| Formula | Theory | Energy difference ΔE with respect to the fluorite structure [meV atom⁻¹] |
|---|---|---|
| tetragonal hafnia | DFT (PBE) | -30.32 |